Formula  Space group  Functional  Magnetocrystalline anisotropy K [MJ/m³]  Magnetocrystalline energy [meV per magnetic atom]
CrZn4  No. 87  r²SCAN + SOC  0.076  0.034
LaCo2Sb2  P4/nmm  r²SCAN + SOC  -0.13  -0.078